formula, symmetry, functional, remark, result
TaTi3Mo4, Pmmm, HSE, doubtful, density of states N(E) averaged over approximately EF ± 0.2 eV 1.079 states/eV per atom
Hf2Ti2Al3, P6/mmm, GGA-PBEsol, -, volume per atom 17.5 Å3/atom